Calculated properties

formula  symmetry  theory  remark  ΔE$_{mix}$ vs. Fm$\bar{3}$m NaBr and Fm$\bar{3}$m LiBr [meV atom⁻¹]
Na3LiBr4  Pm-3m  PW91  doubtful: it includes the strain energy of another functional's geometry  20.03